Simulation summary

CuBiOTe in P4/nmm, +0.5% biaxial strain parallel to (001) | PET-OMat-S (machine-learned potential) | mean atomic volume: 20.1 Å³/atom